Simulation summary

binary-encounter-Bethe (BEB) theory on G0W0 levels//ωB97X-D3(BJ) run on gaseous Ni(CO)2(PMe3), name: dicarbonyl(trimethylphosphine)nickel (remark: not checked against measurements) finished: 8 eV total electron ionisation (EI) cross-section = 0.201 Å², 10 eV total electron ionisation (EI) cross-section = 0.914 Å², 12 eV total electron ionisation (EI) cross-section = 1.69 Å², 15 eV total electron ionisation (EI) cross-section = 3.31 Å², 20 eV total electron ionisation (EI) cross-section = 8.05 Å², 30 eV total electron ionisation (EI) cross-section = 15.3 Å²
binary-encounter-Bethe (BEB) theory on G0W0 levels//ωB97X-D3(BJ) run on gaseous MoCpCl2, name: dichloro(cyclopentadienyl)molybdenum (remark: not checked against measurements) finished: 8 eV total electron ionisation (EI) cross-section = 0.0249 Å², 10 eV total electron ionisation (EI) cross-section = 0.400 Å², 12 eV total electron ionisation (EI) cross-section = 1.71 Å², 15 eV total electron ionisation (EI) cross-section = 5.00 Å², 20 eV total electron ionisation (EI) cross-section = 10.5 Å², 30 eV total electron ionisation (EI) cross-section = 17.8 Å²
binary-encounter-Bethe (BEB) theory on G0W0 levels//ωB97X-D3(BJ) run on gaseous InMe(SMe), name: (methanethiolato)(methyl)indium (remark: not checked against measurements) finished: 8 eV total electron ionisation (EI) cross-section = 0.107 Å², 10 eV total electron ionisation (EI) cross-section = 0.842 Å², 12 eV total electron ionisation (EI) cross-section = 2.00 Å², 15 eV total electron ionisation (EI) cross-section = 4.00 Å², 20 eV total electron ionisation (EI) cross-section = 7.50 Å², 30 eV total electron ionisation (EI) cross-section = 12.0 Å²
binary-encounter-Bethe (BEB) theory on G0W0 levels//ωB97X-D3(BJ) run on gaseous GaMe(OiPr), name: isopropoxo(methyl)gallium (remark: not checked against measurements) finished: 8 eV total electron ionisation (EI) cross-section = 0.0615 Å², 10 eV total electron ionisation (EI) cross-section = 0.321 Å², 12 eV total electron ionisation (EI) cross-section = 0.924 Å², 15 eV total electron ionisation (EI) cross-section = 2.56 Å², 20 eV total electron ionisation (EI) cross-section = 6.38 Å², 30 eV total electron ionisation (EI) cross-section = 11.8 Å²